| Crystal | Case | Theory | Remark | Result |
|---|---|---|---|---|
| NH2/NH-terminated β-Si3N4(0001) (6.0 NH2/nm², 6.0 NH/nm²) | etch step (*N)ZrF3 + H2O(g) → *NH + ZrF3(OH)(g) (H2O breaking the last Zr-N back bond; once the site has reacted with 2 HF; Zr in place of the reacting Si atom; the site also has a dative bond to *NH2), 1.50 nm² surface cell | transition-state theory on RPBE//r2SCAN+rVV10 | r2SCAN+rVV10 missed its lab check on barriers; the products lie above the transition state | log10 of the elementary-step rate per free surface site in s⁻¹ from the gas at p = 1 Torr and T = 25 °C -10.2; log10 of the elementary-step rate per free surface site in s⁻¹ from the gas at p = 1 Torr and T = 250 °C -5.3; log10 of the elementary-step rate per free surface site in s⁻¹ from the gas at p = 1 Torr and T = 600 °C -2.7 |
| clean Pt(111) surface | tricarbonyl(trimethylenemethane)ruthenium adsorbed on a full inhibitor layer of (dimethylamino)trimethylsilane (bound by SiMe3(NMe2) → SiC5H14N* + ½ H2; 1.8 per nm²), 1.67 nm² supercell | rev-vdW-DF2//r2SCAN+rVV10 | not checked against measurements; it binds more strongly between the inhibitors | E_ads of the molecule (negative = bound) -0.43 eV |